{"formula": "diamond cubic silicon", "sg": "Fd3̄m, No. 227", "case": "Ge interstitial, charge +1, spin 1/2, about C3v symmetry, nucleus: Ge with 7 Si at 2.46 to 2.71 Å, part of the defect and with the most spin", "xc": "PBEsol on HSE06 geometries", "remark": "this charge is never the stable one; probably depends on the cell's size", "site spin magnetisation (Voronoi-cell integration) [electrons]": 0.112}